DFT results

amorphous InGaZnO4, O atom (bonded to 1 Ga and 2 Zn; 2.89 Å from the defect) at an O vacancy (charge 0; the missing O was bonded to 1 In and 3 Zn; nearest metals Zn at 1.6 Å, Zn at 1.8 Å, In at 1.9 Å, Zn at 2.5 Å and Ga at 3.3 Å) by HSE06 on r²SCAN geometries (remark: such values missed their lab check; a learned potential made the glass) -> ¹⁷O quadrupole coupling constant (C_Q) 5.63 MHz